Calculated properties

Q: What does transition-state theory on RPBE//r²SCAN+rVV10 give for the etch step (*O)3SiF + Cl(g) → (*O)2SiClF + *O• (Cl• breaking the Si-O back bond, from the Si side) on amorphous SiO2 surface with an F coverage of 4.1 nm⁻² (at a site where one Si atom starts bonded to F at 1.56, O at 1.61, O at 1.62, O at 1.63 Å, 1.45 nm² cell) (remark: r2SCAN+rVV10 missed its lab check on barriers; one patch of a glass that a learned potential made; one site of one small amorphous model; semilocal DFT tends to lower or remove radicals' barriers; the surface is metastable, as it has a lower form; without the halogen atom's spin-orbit coupling)?
A: The log10 of the rate of crossing the barrier in s⁻¹ (from the gas at 1 Torr, per free site, 25 °C) is -13.1, the log10 of the rate of crossing the barrier in s⁻¹ (from the gas at 1 Torr, per free site, 250 °C) is -5.9 and the log10 of the rate of crossing the barrier in s⁻¹ (from the gas at 1 Torr, per free site, 600 °C) is -1.9.

Task: estimate the transition-state theory on rev-vdW-DF2//r²SCAN+rVV10 result for the etch step Cl2(g) → Cl (on a further Ge) + Cl (on the site's own Ge), with the surface's Ge-Ge and Ge-Ge parted, and Ge-H formed (the first reaction of Cl2 near the Ge-Ge chain bond of (*Ge)(*GeH)2GeH) on hydrogen-terminated germanium (110) with one Ge-H bond per top-layer atom (1.36 nm² cell) (remark: r2SCAN+rVV10 missed its lab check on barriers; a lower path may exist; another bond may react more easily).
Answer: log10 of the rate of crossing the barrier in s⁻¹ (from the gas at 1 Torr, per free site, 25 °C) -2.9, log10 of the rate of crossing the barrier in s⁻¹ (from the gas at 1 Torr, per free site, 250 °C) -0.1, log10 of the rate of crossing the barrier in s⁻¹ (from the gas at 1 Torr, per free site, 600 °C) 1.5, log10 of the rate constant of crossing the barrier in s⁻¹ (from the adsorbed state, 25 °C) 3.0, log10 of the rate constant of crossing the barrier in s⁻¹ (from the adsorbed state, 250 °C) 7.3 and log10 of the rate constant of crossing the barrier in s⁻¹ (from the adsorbed state, 600 °C) 9.6